First-principles data

A N interstitial defect (N_i) in Ti3Si2 (P63/mmc, no. 194) was studied in r2SCAN, where its interstitial nitrogen binding energy equals 3.85 eV, its relaxation volume Ω_rel of an interstitial nitrogen atom equals -2.3 Å³ and its net cell magnetic moment change ΔM for one added N atom equals 0.08 μ_B.